Computed values

crystal & symmetry & theory & calculated bandgap [eV] & experiment \\
\hline
SrH$_2$Cl$_4$ & #43 & HSE06 & 7.0 & - \\
ferroelectric lithium niobate & #161 & G0W0 with spin-orbit coupling & 5.5 & band gap 4.0 eV (trigonal) \\
6H-BaTcO3 & P63/mmc & r2SCAN & 1.5 & - \\
high-temperature Ru$_2$Ge$_3$ & - & GW (G0W0 from r2SCAN) & 0.8 & band gap 0.34 eV (tetragonal (high-temperature), high-temperature phase, from resistivity, resistivity vs temperature) \\